Calculated properties

1. V_O with 2 added F near the a-SiO2/a-InGaZnO4 interface, 3.1 Å into the amorphous InGaZnO4 from interface 2: HSE06 (remark: one site in one model; not checked against measurements) binding energy of 2 F relative to free atoms (positive = bound), in charge state 0 before and after 9.04 eV, binding energy of 2 F relative to free atoms (positive = bound), with the Fermi level at the conduction band minimum of amorphous InGaZnO4 9.04 eV
2. V_O with 2 added F near the a-HfO2/a-In3GaZn2O8 interface, 0.5 Å into the amorphous In3GaZn2O8 from interface 1: HSE06 (remark: one site in one model; not checked against measurements) binding energy of 2 F relative to free atoms (positive = bound), in charge state 0 before and after 9.56 eV, binding energy of 2 F relative to free atoms (positive = bound), with the Fermi level at the conduction band minimum of amorphous In3GaZn2O8 9.56 eV
3. an O vacancy with added 2 F near the interface of amorphous HfO2 on amorphous In2O3, 6.5 Å into the amorphous In2O3 from interface 1: HISS (remark: one site in one model; a lower structure may be missing; not checked against measurements) energy released on binding 2 free F atoms, for EF = E_VBM of amorphous In2O3 5.09 eV, energy required to remove 2 F as free atoms, with EF at the mid-gap of amorphous In2O3 6.65 eV, binding energy of 2 F relative to free atoms (positive = bound), with the Fermi level at the conduction band minimum of amorphous In2O3 9.61 eV
4. V_O with 2 added F near the a-HfO2/a-InGa3Zn2O8 interface, 6.3 Å into the amorphous InGa3Zn2O8 from interface 1: r2SCAN (remark: one site in one model; a nearby site is lower; a lower state of another sort isn't counted; a lower structure may be missing; not checked against measurements) energy released on binding 2 free F atoms, for EF = E_VBM of amorphous InGa3Zn2O8 6.72 eV, energy required to remove 2 F as free atoms, with EF at the mid-gap of amorphous InGa3Zn2O8 8.43 eV
5. V_O with 2 added F near the a-Al2O3/a-InGaZnO4 interface, 1.2 Å into the amorphous Al2O3 from interface 1: r2SCAN (remark: one site in one model; includes a wider rearrangement of the stack; a lower structure may be missing; not checked against measurements) energy released on binding 2 free F atoms, for EF = E_VBM of amorphous InGaZnO4 5.09 eV, energy required to remove 2 F as free atoms, with EF at the mid-gap of amorphous InGaZnO4 6.60 eV, binding energy of 2 F relative to free atoms (positive = bound), with the Fermi level at the conduction band minimum of amorphous InGaZnO4 8.11 eV
6. V_O with 2 added F near the a-Al2O3/a-InGaZn4O7 interface, 1.0 Å into the amorphous InGaZn4O7 from interface 1: r2SCAN (remark: one site in one model; a lower structure may be missing; not checked against measurements) energy released on binding 2 free F atoms, for EF = E_VBM of amorphous InGaZn4O7 6.57 eV, energy required to remove 2 F as free atoms, with EF at the mid-gap of amorphous InGaZn4O7 7.89 eV, binding energy of 2 F relative to free atoms (positive = bound), with the Fermi level at the conduction band minimum of amorphous InGaZn4O7 9.21 eV